Crystal	Space group	Case	Theory	Result
(11-20)-oriented ordered V2In0.5Ga0.5C surface	P-6m2	t_film = 7.4 Å	DFT-r2SCAN	calculated bandgap 0.00 eV
ordered Hf0.4Zr0.6Se2	C2/m	atomically thin sheet, layer count 1	N12-SX	electron affinity χ 4.75 eV
CaSb15Te12	R3m	-	DFT-r2SCAN	unit-cell edge length a 8.624 Å; cell length c 43.34 Å
InNi5V	P4/mmm	neutral In-on-vanadium antisite, 28-atom cell, μi = μi(pure element)	DFT-PBEsol	defect formation enthalpy ΔHf 1.18 eV